{"formula": "single Na atom on unsupported pristine trigonal-prismatic (1H) monolayer WSe2 at 2% equibiaxial tensile strain", "case": "at its adsorption site", "xc": "r²SCAN+rVV10", "Bader charge on the Na atom [e]": 0.90, "shortest sodium–selenium distance [Å]": 2.86}